According to DFT-HSE06, an O vacancy next to 2 substitutional Y on 2 Hf sites near the amorphous SiO<sub>2</sub>/monoclinic HfO<sub>2</sub>(001) interface (distance to interface 1 = 0.2 Å, in m-HfO<sub>2</sub>) (remark: one site in one model; a metastable level; the defect moves or rebonds away from this site; involves a charge at which the stack's own anions bond to each other; this method missed its lab check) has a height of the +2/+1 charge-state transition level above the valence band maximum of monoclinic HfO<sub>2</sub> of 1.69 eV.